Formula	Symmetry	System	Functional	Calculated ε(lowest unoccupied) − ε(highest occupied) [eV]
TiSiC2	P3m1	B substituting for C (next to 3 Si and 1 Ti), 25% B	DFT-PBE	0.000